First-principles data

formula, symmetry, system, theory, result
Sm-La compound SmLa, "R-3m, #166", -, DFT (PBE), unit-cell edge length a 3.732 Å; c-axis length 18.45 Å; mass per unit volume 6.477 g/cm³; average nearest-neighbor distance 3.732 Å; minimum first-shell distance around Sm 3.732 Å; maximum first-shell bond length around samarium 3.755 Å
Al8P2As3Sb3, "P3m1, #156", [0001] axis strained uniaxially by +2.4%, r2SCAN meta-GGA, unit-cell edge length a 4.080 Å; c-axis length 27.72 Å; mass per unit volume 3.606 g/cm³; average nearest-neighbor distance 2.500 Å; minimum first-shell distance around Al 2.409 Å; maximum first-shell bond length around aluminum 2.710 Å
Al3Ta3N8 (aluminum tantalum nitride), "P-6, #174", at a pressure of 10 GPa, DFT-LDA, unit-cell edge length a 8.053 Å; c-axis length 3.213 Å; mass per unit volume 6.771 g/cm³; average nearest-neighbor distance 1.839 Å; minimum first-shell distance around Ta 1.863 Å; maximum first-shell bond length around tantalum 1.951 Å
Cu-Mn compound Cu3Mn, "Pmmm, #47", (001)-plane biaxial strain: +1.5%, DFT (PBEsol), unit-cell edge length a 2.543 Å; cell parameter along the b axis 3.731 Å; c-axis length 5.063 Å; mass per unit volume 8.491 g/cm³; average nearest-neighbor distance 2.513 Å; minimum first-shell distance around Mn 2.531 Å
MnSeTe, "P2_1/c, #14", [001] axis strained uniaxially by +1.2%, DFT (PBEsol), unit-cell edge length a 6.101 Å; cell parameter along the b axis 6.158 Å; c-axis length 6.311 Å; mass per unit volume 7.348 g/cm³; average nearest-neighbor distance 2.473 Å; minimum first-shell distance around Te 2.525 Å
In3GaSe4, -, sheet, DFT (PBE), unit-cell edge length a 4.002 Å; cell parameter along the b axis 6.944 Å; average nearest-neighbor distance 2.607 Å; distance between the outermost atomic planes 5.358 Å; minimum first-shell distance around Se 2.511 Å; maximum first-shell bond length around selenium 2.698 Å
InAl2As3 (indium aluminum arsenide), "P3m1, #156", [0001] axis strained uniaxially by +0.8%, DFT (PBEsol), unit-cell edge length a 4.104 Å; c-axis length 10.16 Å; mass per unit volume 4.409 g/cm³; average nearest-neighbor distance 2.489 Å; minimum first-shell distance around In 2.579 Å; maximum first-shell bond length around indium 2.641 Å
Ni15Al4Sb (nickel aluminum antimonide), "P4/mmm, #123", -, DFT (PBE), unit-cell edge length a 3.604 Å; c-axis length 17.82 Å
NbSiC2, "P3m1, #156", -, DFT (PBEsol), unit-cell edge length a 3.207 Å; c-axis length 16.36 Å; mass per unit volume 4.958 g/cm³; average nearest-neighbor distance 1.956 Å
HfPtSe4 (hafnium platinum selenide), "C2/m, #12", -, r2SCAN+D3(BJ), unit-cell edge length a 13.49 Å; cell parameter along the b axis 3.720 Å; c-axis length 6.202 Å; mass per unit volume 8.061 g/cm³; average nearest-neighbor distance 2.564 Å; β (conventional cell) 114.1 degrees
Cd4SSe2Te, "Pm, #6", (010)-plane biaxial strain: +0.75%, DFT (PBEsol), unit-cell edge length a 7.108 Å; cell parameter along the b axis 4.293 Å; c-axis length 7.550 Å; mass per unit volume 5.530 g/cm³; average nearest-neighbor distance 2.607 Å; minimum first-shell distance around Te 2.771 Å
Ho-Rh-Co-Ni compound Ho2RhCoNi2, "Pnma, #62", -, DFT (PBE), unit-cell edge length a 6.721 Å; cell parameter along the b axis 3.819 Å; c-axis length 15.66 Å